* ruthenium monoaluminide (#221), freestanding 0.78-nm-thick (111)-oriented thin film, thickness 9 atomic layers, two Al-terminated surfaces, plus an ordered top-side H adlayer, areal density 6.5 at./nm², T = 300 K, I ∥ [10-1]: r²SCAN (remark: not checked against measurements) conductivity ratio σ/σ_bulk assuming equal, constant relaxation times 0.309
* copper dialuminide (#140), freestanding 0.57-nm-thick (110)-oriented thin film, 5-layer slab, Al-terminated on both sides, outermost Al–Al interlayer spacing 1.35 Å before relaxation, transport along [1-1-1] at 300 K: r²SCAN (remark: not checked against measurements) conductivity ratio σ/σ_bulk assuming equal, constant relaxation times 0.661